First-principles data

r2SCAN+rVV10 gives a free-standing (100) film of 6 cation layers cut from cubic (fluorite, Fm-3m) CeO2 (at +2% biaxial strain, bare) (remark: not checked against measurements) a tension-positive in-plane stress of the strain-matched bulk in the direction of the 5.54 Å cell edge of 7.78 GPa, a bulk in-plane stress normal to the 5.54 Å cell axis at the film's strain (negative if compressive) of 7.78 GPa, a bulk shear stress magnitude τ at the same strain (in-plane, along the 5.54 Å cell edge) of 0.00 GPa, a σ_surf along the 5.54 Å cell vector (tension-positive convention) of 0.46 N/m, a surface stress ⊥ 5.54 Å cell edge (+ tensile, − compressive) of 0.46 N/m and a shear surface stress abs(f12) (axis 1 along the 5.54 Å lattice vector) of 4.10 N/m.